First-principles data

MS-B86bl gives Cs3RbNa2As2(11-20) [No. 156] (8.1 Å film) an electron affinity of 1.81 eV.

r²SCAN gives a nanosheet of Nb2Sn3S7Se3 [No. 8] (1 layer) an electron affinity of 5.55 eV.